compound & case & method & remark & reaction energy of the ligand's uptake [eV] \\
\hline
(01-12) facet of InF$_{3}$ & reaction In(OH)* + F* + H2O(g) → In(OH)2* + HF(g) at a top In atom (originally bonded to 6 F), lateral cell area of 1.17 nm² & r2SCAN+rVV10 & not checked against measurements & 0.15 \\
GaN(0001), with three F for every four top Ga atoms & reaction Ga* + F* + Zn(C2H5)2(g) → Ga(C2H5)* + ZnF(C2H5)(g) at a top Ga atom (originally bonded to 3 N and 3 F), 1.40 nm² cell & ωB97M-V//r2SCAN+rVV10 & not checked against measurements; the polar slab has an unscreened field & -0.53 \\